Q: What does r2SCAN with HSE06's shift give for amorphous Ge44Sb20As6Te30 (remark: a learned potential made the glass)?
A: The index of refraction at 1550 nm is 5.120.

Q: What does r2SCAN+rVV10 give for B₀.₅₂Si₀.₄₈O₁.₁₆N₀.₃₈₇ glass (remark: a learned potential made the glass)?
A: The mass density is 2.187 g/cm³, the E-modulus is 70.6 GPa, the average cation coordination number is 3.44, the average bond length is 1.540 Å and the formation energy per atom is -2.23 eV per atom.